{"compound": "InZnNi2", "space_group": "Fm-3m", "method": "PBEsol", "mass density [g/cm3]": 9.34, "formation energy with respect to competing phases [meV atom⁻¹]": 69, "density of states at the Fermi energy [per eV per atom]": 0.52}
{"compound": "ordered ZrSe0.25S0.75", "space_group": "P-6m2", "method": "r2SCAN", "mass density [g/cm3]": 6.08, "formation energy with respect to competing phases [meV atom⁻¹]": 7, "E_coh per atom [eV atom⁻¹]": 6.05, "density of states at the Fermi energy [per eV per atom]": 0.08}